First-principles data

[G0W0@ωB97X-D3(BJ)//ωB97X-D3(BJ)] gaseous AlH3(NHMe2), name: (dimethylamine)trihydridoaluminium (remark: not checked against measurements): E_B of occupied level 2 (numbered from the HOMO, degenerate levels grouped) = 11.6 eV, E_B of occupied level 3 (numbered from the HOMO, degenerate levels grouped) = 13.7 eV, E_B of occupied level 4 (numbered from the HOMO, degenerate levels grouped) = 14.5 eV, E_B of occupied level 5 (numbered from the HOMO, degenerate levels grouped) = 15.2 eV, E_B of occupied level 6 (numbered from the HOMO, degenerate levels grouped) = 16.5 eV, E_B of occupied level 7 (numbered from the HOMO, degenerate levels grouped) = 17.3 eV